Calculated properties

compound	symmetry	case	functional	N(E) within ~0.2 eV of E_F [states/eV per atom]	spin polarization around the Fermi energy [%]	max. atomic spin moment m_s [μB]
TaMn2Ge	Fm-3m	(110) surface, 10.4 Å film	HSE	0.281	-19.26	4.015